DFT results

According to HSE06 on r2SCAN geometries, an O atom (bonded to 1 In, 1 Ga and 1 Zn; 3.19 Å from the defect) at interstitial H (charge -1; as H on metal; nearest metals In at 1.8 Å, Zn at 2.0 Å, Zn at 2.5 Å, Ga at 3.2 Å and Zn at 3.2 Å) in amorphous InGaZnO4 (cooled at 270 K/ps) (remark: such values missed their lab check; a learned potential made the glass; usually not the lowest form at this charge; includes a lasting rearrangement of the glass) has a C_Q (e²qQ/h) of ¹⁷O of -4.77 MHz.